First-principles data

rev-vdW-DF2 predicts that the band of the bend of OH bonded to Ru and Si (one mode per cell) at the reacting site after the step O-Ru(C5H5)* + HCOOH → O-Ru(O2CH)* + CpH (earlier: RuCp2 binds at O-H and loses Cp as CpH) on hydroxylated α-cristobalite SiO2(101) (single silanols, 4.9 OH/nm²) (1.6 nm² cell) (remark: such values missed their lab check in r2SCAN+rVV10; the product may have lower forms) has a wave number (harmonic) of 1009 cm⁻¹.